Relaxed structures from a DFT study of Cu substituting for Ta at the (11-21) twin boundary in WC-type TaN

They can include metastable forms and reference structures, such as a clean host or a free molecule. Learned potentials proposed many of the starting structures, and made any amorphous part.

A periodic cell (CuN88Ta87), relaxed in r2SCAN with the first 20 atoms held:
176
Lattice="5.0862 6.4738 0 -5.0862 6.4738 0 0 0 29.3503" pbc="T T T"
N 0 4.417 0
N -2.543 7.654 0
N 2.543 7.654 0
N 0 10.891 0
Ta 1.462 3.144 0.832
Ta -1.081 6.381 0.832
Ta 4.005 6.381 0.832
Ta 1.462 9.618 0.832
N -0.186 1.803 1.523
N -2.729 5.04 1.523
N 2.358 5.04 1.523
N -0.186 8.277 1.523
N 0.186 1.803 27.828
N -2.358 5.04 27.828
N 2.729 5.04 27.828
N 0.186 8.277 27.828
Ta -1.462 3.144 28.518
Ta -4.005 6.381 28.518
Ta 1.081 6.381 28.518
Ta -1.462 9.618 28.518
Ta -1.029 3.795 2.079
Ta -3.572 7.032 2.079
Ta 1.514 7.032 2.079
Ta -1.029 10.269 2.079
N -0.181 5.749 2.747
N -2.724 8.986 2.747
N 2.362 8.986 2.747
N -0.181 12.223 2.747
Ta 1.527 4.47 3.413
Ta -1.016 7.707 3.413
Ta 4.07 7.707 3.413
Ta 1.527 10.943 3.413
N -0.173 3.173 4.07
N -2.716 6.41 4.069
N 2.371 6.41 4.07
N -0.173 9.647 4.069
Ta -1.015 5.124 4.72
Ta -3.558 8.361 4.72
Ta 1.528 8.361 4.72
Ta -1.015 11.598 4.72
N -0.167 0.597 5.375
N -2.71 3.833 5.374
N 2.377 3.834 5.374
N -0.166 7.07 5.374
Ta -1.012 2.549 6.031
Ta -3.556 5.785 6.03
Ta 1.532 5.786 6.032
Ta -1.012 9.023 6.03
N -0.164 4.498 6.683
N -2.706 7.734 6.683
N 2.381 7.735 6.686
N -0.163 10.972 6.683
Ta 1.534 3.21 7.339
Ta -1.008 6.446 7.338
Ta 4.077 6.447 7.342
Ta 1.534 9.682 7.34
N -0.161 1.92 7.997
N -2.705 5.157 7.991
N 2.383 5.161 7.993
N -0.158 8.393 7.991
Ta -1.009 3.869 8.647
Ta -3.552 7.107 8.648
Ta -1.006 10.344 8.646
Ta 1.536 7.106 8.653
N -0.158 5.829 9.293
N -2.703 9.056 9.293
N 2.384 9.055 9.31
N -0.16 12.302 9.302
Ta -1 1.302 9.974
Ta -3.552 4.527 9.958
Ta 1.542 4.535 9.96
Ta -1.001 7.768 9.958
N -0.157 3.249 10.628
N -2.712 6.484 10.594
N 2.382 6.477 10.626
N -0.153 9.717 10.607
Ta -1.012 5.193 11.253
Ta 4.073 5.187 11.26
Ta -3.525 8.435 11.268
Ta 1.544 8.409 11.282
N 2.425 3.912 11.825
N -0.156 0.708 11.929
N -2.722 3.907 11.926
N -0.14 7.138 11.925
Ta -0.986 2.664 12.646
Ta 1.516 5.773 12.649
Ta -3.559 5.866 12.597
Ta -1.054 9.103 12.58
N -0.278 4.667 13.148
N -2.619 7.77 13.074
N 2.382 7.862 13.169
N -0.192 11.088 13.163
Ta -1.062 6.482 13.828
Ta 4.035 6.528 13.846
Ta 1.462 9.763 13.831
Cu 1.534 2.903 13.866
N -0.075 2.029 14.682
N -2.558 5.29 14.689
N -0.011 8.547 14.686
N 2.636 5.401 14.812
Ta -1.465 3.367 15.498
Ta -4.012 6.602 15.511
Ta 1.086 6.607 15.512
Ta -1.498 9.864 15.465
N 0.149 4.737 16.212
N -2.398 7.978 16.194
N 2.7 7.968 16.23
N 0.152 11.181 16.202
Ta 1.002 2.737 16.71
Ta -1.536 5.956 16.76
Ta 3.556 5.965 16.76
Ta 0.999 9.194 16.759
N 0.168 0.772 17.419
N -2.38 4 17.424
N 2.698 4.006 17.405
N 0.159 7.243 17.424
Ta -1.542 2.045 18.088
Ta -4.084 5.274 18.087
Ta 0.992 5.276 18.089
Ta -1.551 8.524 18.069
N 0.164 3.331 18.739
N -2.383 6.573 18.743
N 0.159 9.803 18.744
N 2.704 6.567 18.75
Ta 1.004 1.377 19.385
Ta -1.538 4.612 19.394
Ta 3.546 4.611 19.392
Ta 1.004 7.849 19.394
N -2.386 9.134 20.044
N 0.159 12.372 20.05
N 0.156 5.898 20.052
N 2.7 9.134 20.053
Ta 1.007 3.938 20.701
Ta -1.539 7.177 20.7
Ta 3.55 7.175 20.703
Ta 1.006 10.412 20.703
N 0.161 1.983 21.356
N -2.383 5.221 21.358
N 2.704 5.22 21.359
N 0.159 8.457 21.357
Ta -1.534 3.267 22.011
Ta -4.077 6.504 22.01
Ta 1.008 6.504 22.011
Ta -1.535 9.741 22.01
N 0.163 4.55 22.668
N -2.38 7.787 22.667
N 2.706 7.787 22.669
N 0.163 11.024 22.668
Ta 1.012 2.594 23.32
Ta -1.532 5.831 23.32
Ta 3.555 5.831 23.32
Ta 1.012 9.068 23.32
N 0.166 0.636 23.976
N -2.377 3.873 23.976
N 2.709 3.873 23.976
N 0.166 7.11 23.976
Ta 1.014 5.158 24.63
Ta -1.529 8.395 24.63
Ta 3.557 8.395 24.63
Ta 1.014 11.632 24.63
N 0.173 3.201 25.282
N -2.37 6.439 25.282
N 2.716 6.438 25.282
N 0.173 9.675 25.282
Ta -1.527 4.492 25.937
Ta -4.07 7.729 25.937
Ta 1.016 7.729 25.937
Ta -1.527 10.966 25.937
N 0.181 5.766 26.603
N -2.362 9.003 26.603
N 2.724 9.003 26.603
N 0.181 12.24 26.603
Ta 1.028 3.806 27.272
Ta -1.516 7.043 27.272
Ta 3.571 7.043 27.272
Ta 1.027 10.28 27.272

A periodic cell (CuN88Ta87), relaxed in r2SCAN with the first 20 atoms held:
176
Lattice="5.0862 6.4738 0 -5.0862 6.4738 0 0 0 29.3503" pbc="T T T"
N 0 4.417 0
N -2.543 7.654 0
N 2.543 7.654 0
N 0 10.891 0
Ta 1.462 3.144 0.832
Ta -1.081 6.381 0.832
Ta 4.005 6.381 0.832
Ta 1.462 9.618 0.832
N -0.186 1.803 1.523
N -2.729 5.04 1.523
N 2.358 5.04 1.523
N -0.186 8.277 1.523
N 0.186 1.803 27.828
N -2.358 5.04 27.828
N 2.729 5.04 27.828
N 0.186 8.277 27.828
Ta -1.462 3.144 28.518
Ta -4.005 6.381 28.518
Ta 1.081 6.381 28.518
Ta -1.462 9.618 28.518
Ta -1.032 3.799 2.08
Ta -3.575 7.035 2.08
Ta 1.511 7.036 2.08
Ta -1.032 10.273 2.08
N -0.187 5.755 2.749
N -2.731 8.992 2.748
N 2.356 8.992 2.749
N -0.188 12.229 2.749
Ta 1.518 4.478 3.414
Ta -1.024 7.714 3.414
Ta 4.061 7.714 3.413
Ta 1.518 10.951 3.414
N -0.184 3.184 4.071
N -2.727 6.42 4.071
N 2.359 6.42 4.072
N -0.184 9.657 4.071
Ta -1.027 5.137 4.722
Ta -3.571 8.373 4.721
Ta 1.515 8.373 4.723
Ta -1.028 11.61 4.722
N -0.182 0.61 5.377
N -2.726 3.847 5.377
N 2.362 3.847 5.376
N -0.181 7.084 5.379
Ta -1.031 2.565 6.032
Ta -3.573 5.802 6.032
Ta 1.514 5.802 6.034
Ta -1.03 9.038 6.033
N -0.183 4.519 6.685
N -2.727 7.753 6.685
N 2.359 7.754 6.688
N -0.185 10.991 6.686
Ta 1.513 3.229 7.338
Ta -1.033 6.466 7.344
Ta 4.053 6.468 7.344
Ta 1.51 9.704 7.342
N -0.189 1.939 7.992
N -2.73 5.185 7.992
N 2.357 5.184 7.999
N -0.187 8.414 8.001
Ta -1.028 3.895 8.649
Ta -3.582 7.131 8.651
Ta 1.511 7.136 8.661
Ta -1.036 10.369 8.655
N -0.19 5.847 9.313
N -2.728 9.083 9.308
N 2.358 9.085 9.314
N -0.194 12.327 9.304
Ta -1.022 1.334 9.976
Ta -3.587 4.564 9.96
Ta 1.505 4.561 9.958
Ta -1.042 7.789 9.969
N -0.151 3.287 10.523
N -2.732 6.512 10.61
N 2.352 6.538 10.619
N -0.208 9.75 10.613
Ta 1.485 1.986 11.254
Ta -1.038 5.174 11.292
Ta 4.052 5.233 11.288
Ta 1.493 8.474 11.274
N -0.152 0.628 11.882
N 2.326 3.945 11.939
N -2.832 3.997 11.903
N -0.213 7.181 11.923
Cu -1.172 2.716 12.52
Ta -3.604 5.905 12.593
Ta 1.503 5.918 12.611
Ta -1.071 9.152 12.601
N -2.777 7.917 13.128
N -0.173 4.733 13.217
N 2.23 7.901 13.193
N -0.199 11.145 13.193
Ta -1.092 6.563 13.845
Ta 3.986 6.762 13.827
Ta 1.454 9.788 13.818
Ta 1.377 3.307 13.861
N 2.558 5.365 14.646
N -2.552 5.292 14.664
N -0.011 8.559 14.684
N 0.137 2.026 14.909
Ta -1.43 3.31 15.46
Ta -4.007 6.568 15.512
Ta 1.081 6.59 15.487
Ta -1.46 9.853 15.482
N 0.201 4.678 16.184
N -2.358 7.922 16.199
N 2.749 7.914 16.178
N 0.183 11.167 16.201
Ta -1.503 5.911 16.744
Ta 3.58 5.932 16.737
Ta 1.042 9.165 16.737
Ta 1.049 2.683 16.783
N 0.194 0.724 17.441
N -2.338 3.955 17.393
N 2.739 3.972 17.412
N 0.193 7.205 17.412
Ta -1.519 2.006 18.08
Ta -4.056 5.24 18.085
Ta 1.029 5.247 18.08
Ta -1.508 8.479 18.078
N 0.189 3.3 18.742
N -2.354 6.531 18.739
N 2.731 6.537 18.736
N 0.189 9.772 18.736
Ta 1.032 1.339 19.397
Ta -1.51 4.579 19.385
Ta 3.574 4.581 19.387
Ta 1.031 7.818 19.385
N 0.184 5.868 20.044
N -2.357 9.104 20.046
N 2.727 9.103 20.042
N 0.183 12.339 20.048
Ta 1.031 3.912 20.7
Ta -1.512 7.148 20.699
Ta 3.573 7.148 20.7
Ta 1.032 10.385 20.699
N 0.182 1.959 21.356
N -2.36 5.194 21.353
N 2.725 5.195 21.354
N 0.182 8.432 21.353
Ta -1.514 3.244 22.008
Ta -4.057 6.48 22.011
Ta 1.029 6.481 22.008
Ta -1.514 9.717 22.009
N 0.181 4.53 22.665
N -2.362 7.767 22.665
N 2.724 7.767 22.664
N 0.181 11.003 22.665
Ta 1.028 2.576 23.319
Ta -1.515 5.813 23.318
Ta 3.571 5.813 23.319
Ta 1.028 9.05 23.318
N 0.18 0.62 23.974
N -2.363 3.857 23.973
N 2.723 3.857 23.973
N 0.18 7.094 23.973
Ta 1.026 5.145 24.629
Ta -1.516 8.382 24.629
Ta 3.569 8.382 24.629
Ta 1.027 11.618 24.629
N 0.183 3.19 25.279
N -2.36 6.427 25.279
N 2.726 6.427 25.279
N 0.183 9.664 25.279
Ta -1.52 4.483 25.937
Ta -4.062 7.72 25.937
Ta 1.024 7.72 25.937
Ta -1.519 10.957 25.937
N 0.187 5.759 26.602
N -2.356 8.996 26.602
N 2.73 8.996 26.602
N 0.187 12.233 26.602
Ta 1.032 3.802 27.271
Ta -1.511 7.038 27.271
Ta 3.575 7.038 27.271
Ta 1.032 10.275 27.27

A periodic cell (CuN88Ta87), relaxed in r2SCAN with the first 20 atoms held:
176
Lattice="5.0862 6.4738 0 -5.0862 6.4738 0 0 0 29.3503" pbc="T T T"
N 0 4.417 0
N -2.543 7.654 0
N 2.543 7.654 0
N 0 10.891 0
Ta 1.462 3.144 0.832
Ta -1.081 6.381 0.832
Ta 4.005 6.381 0.832
Ta 1.462 9.618 0.832
N -0.186 1.803 1.523
N -2.729 5.04 1.523
N 2.358 5.04 1.523
N -0.186 8.277 1.523
N 0.186 1.803 27.828
N -2.358 5.04 27.828
N 2.729 5.04 27.828
N 0.186 8.277 27.828
Ta -1.462 3.144 28.518
Ta -4.005 6.381 28.518
Ta 1.081 6.381 28.518
Ta -1.462 9.618 28.518
Ta -1.031 3.797 2.08
Ta -3.574 7.034 2.079
Ta 1.512 7.034 2.08
Ta -1.031 10.272 2.08
N -0.184 5.753 2.748
N -2.728 8.991 2.748
N 2.358 8.99 2.748
N -0.185 12.227 2.749
Ta 1.523 4.476 3.415
Ta -1.02 7.712 3.414
Ta 4.066 7.712 3.415
Ta 1.523 10.949 3.414
N -0.179 3.181 4.071
N -2.722 6.417 4.071
N 2.365 6.417 4.073
N -0.178 9.654 4.07
Ta -1.021 5.133 4.722
Ta -3.565 8.37 4.721
Ta 1.522 8.368 4.722
Ta -1.021 11.607 4.723
N -0.175 0.607 5.379
N -2.718 3.844 5.375
N 2.369 3.846 5.376
N -0.174 7.078 5.376
Ta -1.022 2.561 6.032
Ta -3.567 5.799 6.033
Ta 1.52 5.796 6.036
Ta -1.02 9.033 6.028
N -0.174 4.517 6.683
N -2.72 7.744 6.682
N 2.369 7.745 6.69
N -0.175 10.99 6.685
Ta 1.529 3.224 7.34
Ta -1.022 6.462 7.345
Ta 1.52 9.695 7.34
Ta 4.069 6.467 7.354
N -0.169 1.939 8.008
N -2.723 5.18 7.987
N 2.365 5.169 8.01
N -0.167 8.405 7.997
Ta -1.03 3.891 8.65
Ta -1.026 10.362 8.643
Ta -3.547 7.139 8.667
Ta 1.519 7.114 8.66
N -2.674 9.09 9.214
N -0.165 5.838 9.308
N 2.36 9.073 9.3
N -0.173 12.34 9.306
Ta -3.569 4.562 9.949
Ta -1.018 1.336 9.981
Ta 1.52 4.494 10.002
Ta -1.047 7.797 9.958
N -0.278 3.317 10.589
N -2.683 6.444 10.562
N 2.35 6.507 10.608
N -0.19 9.745 10.608
Cu -3.548 8.419 11.214
Ta -1.032 5.222 11.252
Ta 4.05 5.237 11.273
Ta 1.511 8.462 11.262
N -2.745 3.966 11.925
N -0.194 7.197 11.924
N -0.277 0.673 11.953
N 2.409 4.043 11.978
Ta -3.596 5.973 12.541
Ta -1.028 2.669 12.563
Ta 1.512 5.905 12.619
Ta -1.038 9.155 12.587
N -0.164 11.176 13.144
N -0.193 4.647 13.155
N -2.688 7.916 13.229
N 2.353 7.936 13.157
Ta 1.501 3.246 13.768
Ta -1.081 6.572 13.833
Ta 3.991 6.591 13.848
Ta 1.458 9.843 13.834
N 0.001 2.069 14.671
N -2.546 5.317 14.667
N 2.543 5.309 14.687
N -0.001 8.56 14.671
Ta -1.453 3.366 15.483
Ta -4 6.599 15.489
Ta 1.076 6.583 15.51
Ta -1.482 9.824 15.494
N 0.172 4.707 16.212
N -2.368 7.943 16.214
N 2.725 7.931 16.186
N 0.179 11.164 16.186
Ta 1.018 2.706 16.748
Ta 3.571 5.932 16.748
Ta 1.026 9.172 16.742
Ta -1.518 5.938 16.755
N 0.182 0.741 17.414
N -2.361 3.977 17.41
N 2.719 3.981 17.418
N 0.179 7.22 17.422
Ta -1.527 2.018 18.076
Ta -4.071 5.254 18.076
Ta 1.014 5.255 18.09
Ta -1.529 8.495 18.086
N 0.175 3.308 18.738
N -2.368 6.547 18.742
N 2.719 6.547 18.74
N 0.176 9.783 18.737
Ta 1.018 1.353 19.389
Ta -1.526 4.59 19.389
Ta 3.562 4.592 19.39
Ta 1.019 7.829 19.389
N 0.171 5.879 20.049
N -2.372 9.116 20.047
N 2.715 9.115 20.044
N 0.172 12.352 20.045
Ta 1.019 3.921 20.701
Ta -1.524 7.158 20.701
Ta 3.562 7.159 20.699
Ta 1.019 10.395 20.699
N 0.172 1.967 21.354
N -2.372 5.204 21.355
N 2.715 5.204 21.355
N 0.172 8.441 21.355
Ta -1.524 3.252 22.009
Ta -4.067 6.489 22.009
Ta 1.019 6.489 22.01
Ta -1.524 9.726 22.01
N 0.172 4.537 22.666
N -2.371 7.774 22.666
N 2.716 7.774 22.665
N 0.173 11.011 22.665
Ta 1.02 2.582 23.319
Ta -1.523 5.819 23.319
Ta 3.563 5.82 23.319
Ta 1.02 9.057 23.319
N 0.173 0.626 23.974
N -2.37 3.863 23.974
N 2.717 3.863 23.974
N 0.173 7.1 23.974
Ta 1.02 5.15 24.629
Ta -1.522 8.386 24.629
Ta 3.564 8.386 24.629
Ta 1.021 11.623 24.629
N 0.178 3.194 25.28
N -2.365 6.431 25.28
N 2.721 6.431 25.28
N 0.178 9.668 25.28
Ta -1.523 4.486 25.937
Ta -4.066 7.723 25.937
Ta 1.02 7.723 25.937
Ta -1.523 10.96 25.937
N 0.184 5.761 26.602
N -2.359 8.998 26.602
N 2.727 8.998 26.602
N 0.184 12.235 26.602
Ta 1.03 3.803 27.271
Ta -1.513 7.04 27.271
Ta 3.573 7.04 27.271
Ta 1.03 10.277 27.271

A slab (CuN88Ta87, net moment 1.2 μB), relaxed in r2SCAN with the first 20 atoms held:
176
Lattice="5.0862 6.4738 0 -5.0862 6.4738 0 0 0 41.15" pbc="T T F"
N 0.192 1.809 18.744
N -2.351 5.046 18.744
N 2.735 5.046 18.744
N 0.192 8.283 18.744
Ta -1.455 3.15 19.436
Ta -3.998 6.387 19.436
Ta 1.088 6.387 19.436
Ta -1.455 9.624 19.436
N 0.006 4.425 20.268
N -2.537 7.662 20.268
N 2.549 7.662 20.268
N 0.006 10.899 20.268
Ta 1.469 3.154 21.1
Ta -1.074 6.39 21.1
Ta 4.012 6.39 21.1
Ta 1.469 9.627 21.1
N -0.179 1.813 21.79
N -2.722 5.05 21.79
N 2.364 5.05 21.79
N -0.179 8.287 21.79
Cu -3.453 4.894 6.078
Ta -1.5 3.277 6.505
Ta 1.11 6.459 6.541
Ta -1.407 9.681 6.502
N 0.113 4.663 7.066
N 2.713 7.901 7.085
N -2.317 7.983 7.093
N 0.032 11.077 7.136
Ta -1.535 5.968 7.603
Ta 1.024 2.625 7.692
Ta 3.594 5.936 7.695
Ta 1.022 9.143 7.69
N 2.734 3.961 8.331
N 0.223 7.198 8.336
N 0.159 0.776 8.417
N -2.328 3.963 8.355
Ta -4.071 5.271 8.945
Ta -1.515 1.997 9.03
Ta 1.021 5.224 9.007
Ta -1.521 8.485 9.021
N -2.362 6.531 9.635
N 0.193 3.286 9.655
N 2.731 6.517 9.666
N 0.191 9.764 9.672
Ta 1.021 1.333 10.318
Ta -1.522 4.586 10.295
Ta 3.58 4.573 10.314
Ta 1.028 7.806 10.324
N 0.182 5.859 10.963
N -2.36 9.103 10.976
N 2.726 9.104 10.971
N 0.187 12.333 10.963
Ta 1.031 3.906 11.621
Ta -1.515 7.144 11.622
Ta 3.57 7.14 11.629
Ta 1.028 10.388 11.609
N 0.18 1.958 12.278
N -2.364 5.195 12.268
N 2.723 5.189 12.279
N 0.18 8.43 12.278
Ta -1.515 3.244 12.927
Ta -4.057 6.478 12.93
Ta 1.028 6.477 12.932
Ta -1.513 9.715 12.932
N 0.181 4.527 13.583
N -2.361 7.765 13.586
N 2.724 7.766 13.586
N 0.182 11.001 13.583
Ta 1.029 2.576 14.239
Ta -1.514 5.813 14.238
Ta 3.573 5.812 14.241
Ta 1.03 9.051 14.238
N 0.183 0.621 14.894
N -2.361 3.858 14.892
N 2.725 3.857 14.894
N 0.182 7.095 14.893
Ta 1.029 5.146 15.549
Ta -1.514 8.383 15.549
Ta 3.572 8.383 15.548
Ta 1.029 11.62 15.548
N 0.186 3.192 16.198
N -2.357 6.429 16.198
N 2.729 6.429 16.198
N 0.186 9.666 16.198
Ta -1.515 4.486 16.855
Ta -4.058 7.723 16.855
Ta 1.028 7.723 16.855
Ta -1.515 10.96 16.856
N 0.192 5.763 17.52
N -2.351 9 17.521
N 2.735 9 17.52
N 0.192 12.237 17.52
Ta 1.038 3.806 18.189
Ta -1.505 7.043 18.189
Ta 3.581 7.043 18.189
Ta 1.038 10.28 18.189
Ta -1.024 3.81 22.346
Ta -3.568 7.047 22.346
Ta 1.519 7.047 22.346
Ta -1.024 10.284 22.346
N -0.179 5.767 23.015
N -2.722 9.004 23.015
N 2.364 9.004 23.015
N -0.179 12.24 23.015
Ta 1.528 4.49 23.68
Ta -1.015 7.727 23.68
Ta 4.071 7.727 23.68
Ta 1.528 10.964 23.68
N -0.173 3.196 24.337
N -2.716 6.433 24.337
N 2.37 6.433 24.337
N -0.173 9.67 24.337
Ta -1.016 5.15 24.987
Ta -3.559 8.387 24.987
Ta 1.527 8.387 24.987
Ta -1.016 11.624 24.987
N -0.169 0.624 25.641
N -2.712 3.861 25.641
N 2.374 3.861 25.641
N -0.169 7.098 25.641
Ta -1.016 2.579 26.296
Ta -3.56 5.816 26.296
Ta 1.527 5.816 26.296
Ta -1.016 9.053 26.296
N -0.169 4.532 26.95
N -2.712 7.769 26.95
N 2.374 7.769 26.95
N -0.169 11.006 26.95
Ta 1.527 3.245 27.605
Ta -1.017 6.482 27.605
Ta 4.07 6.482 27.605
Ta 1.527 9.719 27.605
N -0.167 1.958 28.259
N -2.711 5.195 28.259
N 2.376 5.195 28.259
N -0.167 8.432 28.259
Ta -1.014 3.91 28.914
Ta -3.558 7.147 28.914
Ta 1.529 7.147 28.914
Ta -1.014 10.384 28.914
N -0.167 5.863 29.567
N -2.71 9.1 29.567
N 2.376 9.1 29.567
N -0.167 12.337 29.567
Ta -1.02 1.338 30.22
Ta -3.563 4.575 30.22
Ta 1.523 4.575 30.22
Ta -1.02 7.812 30.22
N -0.174 3.297 30.871
N -2.717 6.534 30.871
N 2.369 6.534 30.871
N -0.174 9.771 30.871
Ta 1.529 2.013 31.536
Ta -1.014 5.25 31.536
Ta 4.072 5.25 31.535
Ta 1.529 8.486 31.536
N -0.18 0.725 32.187
N -2.724 3.962 32.187
N 2.363 3.962 32.187
N -0.18 7.199 32.187
Ta -1.004 2.657 32.864
Ta -3.547 5.894 32.864
Ta 1.539 5.894 32.864
Ta -1.004 9.131 32.864
N -0.122 4.687 33.43
N -2.665 7.924 33.43
N 2.421 7.924 33.43
N -0.122 11.161 33.43
Ta 1.362 3.209 34.163
Ta -1.181 6.446 34.163
Ta 3.905 6.446 34.163
Ta 1.362 9.683 34.163
N -0.159 2.066 34.648
N -2.702 5.303 34.648
N 2.384 5.303 34.648
N -0.159 8.54 34.648

A slab (CuN88Ta87, net moment 0.8 μB), relaxed in r2SCAN with the first 20 atoms held:
176
Lattice="5.0862 6.4738 0 -5.0862 6.4738 0 0 0 41.15" pbc="T T F"
N 0.192 1.809 18.744
N -2.351 5.046 18.744
N 2.735 5.046 18.744
N 0.192 8.283 18.744
Ta -1.455 3.15 19.436
Ta -3.998 6.387 19.436
Ta 1.088 6.387 19.436
Ta -1.455 9.624 19.436
N 0.006 4.425 20.268
N -2.537 7.662 20.268
N 2.549 7.662 20.268
N 0.006 10.899 20.268
Ta 1.469 3.154 21.1
Ta -1.074 6.39 21.1
Ta 4.012 6.39 21.1
Ta 1.469 9.627 21.1
N -0.179 1.813 21.79
N -2.722 5.05 21.79
N 2.364 5.05 21.79
N -0.179 8.287 21.79
Cu -1.126 7.356 5.538
Ta 1.113 6.423 6.481
Ta -3.846 6.517 6.467
Ta -1.443 9.792 6.507
N 0.174 11.203 7.003
N -2.417 7.948 7.144
N 0.253 4.698 7.151
N 2.571 7.786 7.158
Ta 1.038 2.74 7.622
Ta -1.509 5.827 7.695
Ta 3.571 5.945 7.702
Ta 1.068 9.14 7.674
N 0.204 0.795 8.277
N 0.194 7.181 8.341
N -2.394 3.984 8.421
N 2.759 3.96 8.354
Ta -1.547 2.026 8.957
Ta 1.029 5.244 9.034
Ta -4.054 5.252 9.004
Ta -1.51 8.467 9.012
N 0.197 9.764 9.648
N 0.169 3.29 9.658
N -2.35 6.524 9.659
N 2.745 6.534 9.67
Ta 1.021 1.355 10.288
Ta -1.523 4.567 10.326
Ta 3.579 4.574 10.32
Ta 1.034 7.809 10.312
N 0.182 5.867 10.983
N -2.358 9.096 10.965
N 2.726 9.094 10.965
N 0.187 12.345 10.958
Ta 1.029 3.906 11.626
Ta -1.514 7.143 11.621
Ta 3.576 7.151 11.613
Ta 1.025 10.38 11.621
N 0.181 1.955 12.27
N -2.365 5.195 12.277
N 2.726 5.195 12.279
N 0.18 8.428 12.277
Ta -1.515 3.24 12.932
Ta -4.059 6.481 12.925
Ta 1.031 6.479 12.933
Ta -1.514 9.716 12.931
N 0.183 4.529 13.588
N -2.362 7.765 13.583
N 2.726 7.764 13.584
N 0.181 11.003 13.584
Ta 1.03 2.576 14.239
Ta -1.515 5.813 14.239
Ta 3.573 5.814 14.238
Ta 1.03 9.05 14.239
N 0.182 0.621 14.892
N -2.361 3.858 14.894
N 2.726 3.858 14.894
N 0.182 7.094 14.894
Ta 1.029 5.146 15.549
Ta -1.514 8.383 15.549
Ta 3.572 8.383 15.549
Ta 1.029 11.621 15.548
N 0.186 3.192 16.198
N -2.357 6.429 16.198
N 2.729 6.429 16.198
N 0.186 9.667 16.198
Ta -1.515 4.486 16.856
Ta -4.058 7.723 16.855
Ta 1.028 7.723 16.855
Ta -1.515 10.96 16.855
N 0.192 5.763 17.521
N -2.351 9 17.52
N 2.735 9 17.521
N 0.192 12.237 17.52
Ta 1.038 3.806 18.189
Ta -1.505 7.043 18.189
Ta 3.581 7.043 18.189
Ta 1.038 10.28 18.189
Ta -1.024 3.81 22.346
Ta -3.568 7.047 22.346
Ta 1.519 7.047 22.346
Ta -1.024 10.284 22.346
N -0.179 5.767 23.015
N -2.722 9.004 23.015
N 2.364 9.004 23.015
N -0.179 12.24 23.015
Ta 1.528 4.49 23.68
Ta -1.015 7.727 23.68
Ta 4.071 7.727 23.68
Ta 1.528 10.964 23.68
N -0.173 3.196 24.337
N -2.716 6.433 24.337
N 2.37 6.433 24.337
N -0.173 9.67 24.337
Ta -1.016 5.15 24.987
Ta -3.559 8.387 24.987
Ta 1.527 8.387 24.987
Ta -1.016 11.624 24.987
N -0.169 0.624 25.641
N -2.712 3.861 25.641
N 2.374 3.861 25.641
N -0.169 7.098 25.641
Ta -1.017 2.579 26.296
Ta -3.56 5.816 26.296
Ta 1.527 5.816 26.296
Ta -1.016 9.053 26.296
N -0.169 4.532 26.95
N -2.712 7.769 26.95
N 2.374 7.769 26.95
N -0.169 11.006 26.95
Ta 1.527 3.245 27.605
Ta -1.017 6.482 27.605
Ta 4.07 6.482 27.605
Ta 1.527 9.719 27.605
N -0.167 1.958 28.259
N -2.711 5.195 28.259
N 2.376 5.195 28.259
N -0.167 8.432 28.259
Ta -1.014 3.91 28.914
Ta -3.558 7.147 28.914
Ta 1.529 7.147 28.914
Ta -1.014 10.384 28.914
N -0.167 5.863 29.567
N -2.71 9.1 29.567
N 2.376 9.1 29.567
N -0.167 12.337 29.567
Ta -1.02 1.338 30.22
Ta -3.563 4.575 30.22
Ta 1.523 4.575 30.22
Ta -1.02 7.812 30.22
N -0.174 3.297 30.871
N -2.717 6.534 30.871
N 2.369 6.534 30.871
N -0.174 9.771 30.871
Ta 1.529 2.013 31.536
Ta -1.014 5.25 31.535
Ta 4.072 5.25 31.536
Ta 1.529 8.486 31.536
N -0.18 0.725 32.187
N -2.724 3.962 32.187
N 2.363 3.962 32.187
N -0.18 7.199 32.187
Ta -1.004 2.657 32.864
Ta -3.547 5.894 32.864
Ta 1.539 5.894 32.864
Ta -1.004 9.131 32.864
N -0.122 4.687 33.43
N -2.665 7.924 33.43
N 2.421 7.924 33.43
N -0.122 11.161 33.43
Ta 1.362 3.209 34.163
Ta -1.181 6.446 34.163
Ta 3.905 6.446 34.163
Ta 1.362 9.683 34.163
N -0.159 2.066 34.648
N -2.702 5.303 34.648
N 2.384 5.303 34.648
N -0.159 8.54 34.648
